Computed values

Formula  Symmetry  System  Theory  Remark  Result
HNEt2 adsorbed on a free monolayer of MoS2  -  associative (non-dissociative) adsorption at 0.72 nm⁻²  RPBE-D3//r²SCAN+rVV10  not checked against measurements  adsorbate binding energy Eb (more negative = stronger binding) -0.49 eV
transition state for the gas-phase ligand-exchange reaction BCl3 + AlI3 → BCl2I + AlClI2  -  S = 0 pathway, step 2 of 2  ωB97X-D3(BJ)  -  r_B–Cl (bond cleaved in the reaction) 2.50 angstrom; Mayer bond index of the B-Cl bond that the reaction cleaves 0.32; r_Al–I (bond cleaved in the reaction) 2.68 angstrom; Mayer bond index of the Al-I bond that the reaction cleaves 0.61; B-I internuclear distance for the bond formed in going from reactants to products 2.22 angstrom; Mayer bond order (MBO) of the B–I bond created during the reaction 0.97
splitting of Zn(OH)(H2O)2-OGa(OH)2(H2O) at the Zn-O linkage by aqueous H3PO4 etchant (cluster model for IGZO, ITO and other In, Ga, Zn or Sn oxides)  -  3 additional explicit water molecules, 1 M etchant, pathway in which the metal first binds the incoming group  ωB97M-V/SMD//B3LYP-D4  this method missed its lab check; includes the metal's uptake of water; the metal may hold too few waters; forms with a further bridge, which can be much lower, were left out  ΔE_elec of the reactant complex vs. separated reactants -136.9 kJ/mol; Eel(TS1, Zn-O formation) − Eel(separated reactants) -109.0 kJ/mol; ΔEel of the intermediate vs. separated reactants (scissile bond intact, new non-aqua ligand on the metal) -149.0 kJ/mol; ΔE(TS2, Zn–O cleavage) relative to separated reactants -122.2 kJ/mol; electronic energy of the post-reactive complex measured from the reactants at infinite separation -126.6 kJ/mol
one Pd atom on a free-standing octahedral (1T) HfS2 monolayer missing one S atom from its upper face  -  -  RPBE on r²SCAN+rVV10 geometries  not checked against measurements  Ea for penetration of the sheet from above, from the landing site 2.68 eV; penetration barrier from below, relative to the landing site 1.30 eV
In-Ga-Zn oxide (amorphous, 2:1:2 metal atomic ratio)  -  O atom (bonded to 1 In, 1 Ga and 2 Zn at 1.83 to 2.25 Å), no defects, quench #3  LAK on r²SCAN geometries  such values missed their lab check; a learned potential made the glass  electric quadrupole coupling constant C_Q of the O-17 nucleus -2.34 MHz
In-Ga-Zn oxide (amorphous, 5:1:3 metal atomic ratio)  -  In atom (bonded to 6 O; 3.91 Å from the defect) at interstitial H (charge +1; as a hydroxyl; nearest metals In at 2.3 Å, In at 2.5 Å, In at 2.6 Å, Ga at 2.6 Å and In at 3.2 Å)  r²SCAN  such values missed their lab check, which had only other elements; a learned potential made the glass  ¹¹⁵In nuclear quadrupole coupling constant (C_Q) -103 MHz; quadrupolar asymmetry parameter ηQ 0.55
alpha-SnO  -  Ta incorporated on the Sn sublattice, under the most favourable growth conditions for the dopant, Δμ_Ta = -3.77 eV and Δμ_Sn = 0 eV relative to the elemental phases  r²SCAN+rVV10 with HSE06 band edges  an unsure finite-size correction; not checked against measurements  defect formation energy ΔHD,q (q = +2, EF = EV) 3.24 eV; defect formation energy ΔHD,q (q = +1, EF = EV) 3.40 eV; defect formation energy with EF halfway between the VBM and CBM 3.51 eV
monoclinic P21/c Hf0.5Zr0.5O2 with 3.12% cation-site Ca doping and 1.56% of O sites vacant for charge compensation  -  coherent with the (111) plane of the polar phase at +2% biaxial strain, in its own most stable orientation, one SQS supercell (Zr16Hf15CaO63)  r²SCAN+rVV10  not checked against measurements  mean strain-clamped static permittivity, electronic plus ionic 19.5; static κ normal to the film at fixed strain, with the long axis about 55° and the 2-fold axis about 55° off the film normal and the normal in the obtuse angle 20.5; average high-frequency dielectric constant ε∞ 4.81; smallest principal component of the clamped static dielectric tensor 16.6; median principal value of the static relative permittivity tensor, constant strain 20.6; ε_max^S (static, largest principal value) 21.3
Cu  Fm-3m  solute Sn on the (100) surface, unreconstructed, with the step along [011], on the vicinal (9 -1 1) surface with terraces 11.4 Å wide, one Sn per 7.6 Å of step, with Sn in place of a top-layer Cu atom in the terrace's middle  GGA-PBEsol  converged only to about 0.04 eV  ΔΦ relative to the clean surface 0.00 eV
gaseous SnMe3F  -  name: fluorotrimethyltin  ωB97M-V without VV10//ωB97X-D3(BJ)  -  dipole moment 3.24 D
surface step SiHCl(ads) → SiH(ads) + Cl(ads) on CsCl-structured RuSi(110) with mixed Ru/Si termination  -  -  rev-vdW-DF2  the saddle has no imaginary mode on a rigid slab  Si-Cl separation at the saddle point for the dissociating bond 2.81 angstrom; net atomic Bader charges summed over the adsorbate in the transition state 0.00 e; ΔE_ZPE‡ for the forward reaction -0.03 eV
bcc Mo Σ5 (210)[001] symmetrical tilt grain boundary containing Cu  -  solute coverage of 1.13 nm⁻²  r²SCAN  this method missed its lab check  E_seg at the most stable site (reference: most stable site in bulk Mo, negative = bound) -1.05 eV
cubic AlSb  F-43m, No. 216  Fe on Al's site at the intrinsic stacking fault on (111), net charge 0 e  r²SCAN  -  m_Fe at the fault-plane nearest site 3.66 Bohr magnetons; local magnetic moment on Fe in the bulk-like region away from the fault 3.66 Bohr magnetons
hexagonal TaN  P-6m2, No. 187  free-standing 2.16 nm thick (0001) film, 15-atomic-layer slab, Ta termination on both surfaces, 300 K, current ∥ [11-20]  PBEsol + non-self-consistent spin-orbit coupling on rescaled r²SCAN geometries  not checked against measurements; functionals differ widely on its moments  ballistic electrical conductance per unit transverse length 8.45 G₀/nm; specific ballistic conductance Gb/A 0.304 ×10¹⁵ S/m²; bulk-normalized ballistic conductance per area 16.0; conductivity normalised by its bulk value at the same constant τ 15.3
zincblende GaN containing substitutional Zn (2.08 at.%, cation basis) and O (2.08 at.%, anion basis)  -  fully relaxed, single Ga47ZnN47O SQS  r²SCAN  not checked against measurements  unit-cell dimension a 4.501 angstrom
amorphous In-Ga-Zn oxide (In:Ga:Zn = 3:1:1)  -  In atom (neighbours O at 2.07, 2.07, 2.08, 2.24 and 2.37 Å; nearest metal Zn at 3.10 Å; 3.65 Å from the defect) at an O vacancy (charge +1; the missing O was bonded to 2 In and 1 Zn; nearest metals In at 1.5 Å, In at 2.5 Å, Zn at 2.7 Å, Ga at 3.2 Å and In at 3.5 Å)  HSE06 on r²SCAN geometries  not checked against measurements; a learned potential made the glass; this method's Ga and In couplings were 30 to 70% too small in two measured radicals; the isotropic part lacks core polarization; this form is never the stable one in HSE06  A_iso(¹¹⁵In) 77.8 MHz; smallest-magnitude principal value of the ¹¹⁵In hyperfine tensor 75.5 MHz; principal value of A(¹¹⁵In) with the second-largest magnitude 75.9 MHz; ¹¹⁵In HFCC (largest-magnitude principal component) 82.0 MHz
bare tungsten(110)  -  reaction [C5H14NSi]* + Hf(OtBu)4 → OtBu* + [C5H14NSi]Hf(OtBu)3* (Hf(OtBu)4 = tetrakis(tert-butoxo)hafnium) at a full inhibitor layer of (dimethylamino)trimethylsilane (bound by SiMe3(NMe2) → SiC5H14N* + ½ H2; 2.0 per nm²), cell footprint 1.48 nm², gas pressure set to 10 Pa  transition-state theory on optB88-vdW//r²SCAN+rVV10  not checked against measurements; from a constrained structure, not a true saddle; with estimated vibrations  decadic logarithm of the rate coefficient in s⁻¹ for reaction out of the adsorbed state at 250 °C -17.6
cubic BN  F-43m, No. 216  intrinsic stacking fault on (111), 3% tensile strain normal to the plane, including the work done against the constant normal stress  r²SCAN  -  normal displacement across the fault (positive for expansion) 0.033 angstrom; potential energy offset for electrons across the fault, cation-face side minus anion-face side 0.081 eV
amorphous In-Zn oxide (In:Zn = 1:2)  -  O atom (bonded to 1 In and 3 Zn at 1.99 to 2.11 Å), defect-free, quenched sample 1  r²SCAN  such values missed their lab check; a learned potential made the glass  electric quadrupole coupling constant C_Q of the O-17 nucleus 2.79 MHz; quadrupolar asymmetry parameter ηQ 0.82
CH2NH(ads) on Mo3Si(110) with Si termination  -  -  rev-vdW-DF2  this method missed its lab check  adsorption energy ΔE_ads (exothermic negative) -1.70 eV; formation energy (gas-phase references: CH4, NH3, H2) 0.71 eV
polar orthorhombic (Pca21) Hf0.5Zr0.5O2 with Ce on 6.25% of the cation sites  -  (111) film, +1% biaxial strain, Hf15Zr15Ce2O64 SQS cell, homogeneous polarization switching via the tetragonal phase  r²SCAN  the same calculation in r2SCAN+rVV10 missed its lab check; real films switch at far lower fields  Ec,int from the path's maximum slope, forward direction 11.6 MV/cm; intrinsic coercive field from the maximum slope of the switching path, backward 11.3 MV/cm
the gas-phase ligand exchange SiHCl3 + SiH3N(CH3)2 → SiHCl2N(CH3)2 + SiH3Cl  -  -  PW6B95-D3(BJ)//ωB97X-D3(BJ)  not checked against measurements  298 K reaction enthalpy -25.5 kJ/mol
In-Ga-Zn oxide (amorphous, 1:4:1 metal atomic ratio)  -  hydroxyl's O at interstitial H (charge -1; with two electrons trapped on metals)  r²SCAN ΔSCF  a learned potential made the glass; without the cell's charged background, about 0.2 eV higher per unit of positive charge; some sites may ionize in a larger cell; some sites include a lasting rearrangement of the glass; most sites are probably less stable than at charge +1  mean shift in O 1s core-electron binding energy (ΔCEBE) across 8 sites, measured from the oxygen average in the defect-free film 0.97 eV; ΔBE(O 1s) relative to the O mean in the defect-free film (min of 8 sites) -0.06 eV; maximum ΔEB(O 1s) over 8 sites, referenced to the mean for O in the defect-free film 1.38 eV
a Si dangling bond (backed by three O) near the interface of SiO2 on Si(111)  -  4.8 Å into the amorphous SiO2 from interface 2, Fermi level at the VBM of Si, against H2 molecules  HSE  one site in one model; not checked against measurements  E_form(q = +1) with respect to the H-passivated site 1.99 eV; E_form(q = 0) with respect to the H-passivated site 2.00 eV; E_form(q = -1) with respect to the H-passivated site 3.97 eV